Simulation summary

According to r²SCAN+rVV10//rev-vdW-DF2, the surface reaction HCOOH(ads) + O(ads) → HCOO(ads) + OH(ads) on Mo(111) (remark: not checked against measurements) has a reaction energy with each species adsorbed separately of -0.55 eV. At the rev-vdW-DF2 level, CH3C(CH2)OH(a) → CH3C(CH)OH(a) + H(a) on CoSi2(110)-Co/Si (remark: not checked against measurements) shows a reaction energy with each species adsorbed separately of 0.16 eV. At the r²SCAN+rVV10//rev-vdW-DF2 level, the surface reaction Ru(C2H5)(ads) + O(ads) → Ru(CH3CH)(ads) + OH(ads) on Ru(10-15) (remark: this method puts whole depositions too far uphill) shows a reaction energy with each species adsorbed separately of 0.15 eV. According to rev-vdW-DF2//r²SCAN+rVV10, the reaction GeH4 → GeH3* + H* (opening one of the surface's Si-Si bonds) on Si(100)-(2×1), with one Cl on each dimer atom (1.18 nm² cell) (remark: not checked against measurements) has a reaction energy from the separated reactants to the adsorbed products of 0.42 eV.